* Hf<sub>2</sub>TiVSi<sub>8</sub> (space group Cm, #8): PET-MAD-S 1.6 (machine-learned potential) volume 14.8 Å^3/atom
* Pb4SnTe5 (space group R-3m): PET-MAD-S 1.6 (machine-learned potential) volume 34.6 Å^3/atom
* K4NaCl5 (space group C2/m): GGA-PBE volume 30.2 Å^3/atom
* HfTiSiGeO<sub>8</sub> (space group I-4m2, #119): WC volume 10.7 Å^3/atom